Computed values

HSE06@PBE gives ZnMgCl4 (P2/m) a calculated bandgap of 5.73 eV. optB86b-vdW gives PbCs2O3 (Cmc2_1) a calculated bandgap of 1.45 eV. DFT-LDA gives AlIn2N2As (Imm2) an atomic volume of 16.8 Å³ per atom. Measurements on unstrained HfC (B1 NaCl, Fm-3m) find a bulk modulus of 242 GPa (298 K). WC predicts that HfC (hafnium monocarbide) (Fm-3m) (constrained to the TiC lattice) has a bulk modulus of 541 GPa.